First-principles data

formula & space group & system & method & workfunction [eV] & experimental value \\
\hline
tetragonal Nb$_{3}$Al$_{2}$(210) surface & P4/mbm & - & r²SCAN & 4.11 & - \\
orthorhombic WCoB(001) surface & Pnma & no spin & r²SCAN & 4.68 & - \\
orthorhombic Mg$_{2}$MnGa$_{3}$(111) surface & Cmcm & - & r²SCAN & 3.91 & - \\
hexagonal FeGe & P6/mmm & (10-10) surface & r²SCAN & 4.55 & - \\
omega-Zr(11-22) surface & - & - & r²SCAN & 3.66 & Zr (P63/mmc): work function 4.1 eV (thermionic emission) \\
Co5Al4Si & P4/mmm & (110) surface & r²SCAN & 4.97 & - \\
MgPd4Au4 & I4/mmm & (411) surface & r²SCAN & 4.90 & - \\
orthorhombic Mg$_{2}$RhH$_{4}$(011) surface & Immm & - & r²SCAN & 3.35 & - \\
Sr2Rh & Fm-3m & (111) surface & r²SCAN & 2.39 & - \\
B2 TiCo(221) surface & Pm-3m & - & r²SCAN & 3.59 & - \\
tetragonal Pt$_{5}$AgSi(111) surface & P4/mmm & - & r²SCAN & 5.14 & - \\
rhombohedral Fe$_{5}$Co$_{4}$Ge(0001) surface & R-3m & - & r²SCAN & 4.73 & - \\